DFT results

formula  symmetry  method  E_form [eV/atom]
BeCd5S3Se3  P3m1  DFT-r2SCAN  -0.76
BaSrTl2I6  R3  PET-MAD-S 1.6+D3(BJ) (machine-learned potential)  -1.70
palladium gold antimonide (Pd5AuSb)  P4/mmm  SCAN  -0.27
manganese indium oxide (Mn7In2O6)  C2/m  DFT-PBEsol  -0.97